DFT results

According to PBEsol, ordered HgSe0.5Te0.5 (space group #160) has a density of 7.937 g/cm³, a mean distance to the nearest neighbour of 2.700 Å, a lattice constant a of 4.481 Å, a lattice constant c of 21.93 Å and a mean distance from the Hg site to its 4 nearest neighbours of 2.745 Å.
According to PBEsol, ordered InSb0.75P0.25 (space group #215) has a Vickers hardness (empirical estimate) of 3.358 GPa, a longitudinal speed of sound in a polycrystal of 3.735 km/s, a transverse speed of sound in a polycrystal of 2.006 km/s and an elastic Debye temperature of 209.8 K.
At the PBE level, Pb2ZrTiO6 (space group Amm2) (remark: doubtful) shows a mean electron mass of 0.80 m_e.
In the lab, C (diamond, Fd-3m) at ambient pressure shows a band gap of 5.45 eV. According to GW (G0W0@PBE), C (space group #227) (at 2 GPa) has a calculated band gap of 5.49 eV.
At the PBEsol level, Zn2AsI (space group #187) (at 2 GPa) shows a change in volume of -3.346 %.
According to PBE, Co7GeSi (space group #156) (at 9 GPa) has a volume of 10.7 Å³/atom.
According to PBEsol, LiInOTe (space group #25) has a bulk modulus of 36 GPa.
At the PBEsol level, Ba2SnTiO6 (space group #225) (-1% uniaxial strain along [110]) (remark: doubtful) shows a mean electron mass of 0.48 m_e.
At the PBEsol0 level, BiRu2AsO6 (space group R3) (at 6 GPa) shows a calculated band gap of 0.00 eV.
At the LDA level, SrPbSe2 (space group R-3m) shows a mean electron mass of 0.20 m_e.
According to SCAN, H3AlO3 (space group P212121) (+2% biaxial strain in the (001) plane, other dimensions held) has a calculated smallest direct gap of 6.062 eV.
At the PBEsol level, MgCdGeSiO6 (space group R3) (+3% biaxial strain in the (0001) plane) shows a volume of 10.5 Å³/atom.
At the PBEsol level, a two-dimensional crystal of GeO shows an electron affinity of 3.05 eV.
According to Stillinger-Weber (force field), ordered Cd0.6Hg0.4Te (space group #160) (at 0.5 GPa) has a volume of 33.5 Å³/atom.
At the PET-OMAD-S (machine-learned potential) level, V3NbC3Si (space group #71) shows an energy of formation of -0.07 eV/atom.
According to PBE, KMoIn2F6 (space group #225) has an energy of formation of -2.11 eV/atom.